Formula  Space group  System  Theory  Remark  Result
hafnium zirconate  P-1  lanthanum replacing zirconium, ordered alloy  DD-RSH-CAM  less sure for a partly filled d or f shell; this method missed its lab check  (+1/−1) thermodynamic transition level above the valence band edge 1.59 eV; (+1/−1) thermodynamic transition level below the conduction band edge 4.93 eV
wurtzite aluminium nitride  -  zirconium replacing aluminum  G0W0 from r2SCAN + r2SCAN relaxation energies  less sure for a partly filled d or f shell; the host's gap may be too narrow; not converged with the cell's size; not checked against measurements  (+1/0) thermodynamic transition level above the valence band edge 5.02 eV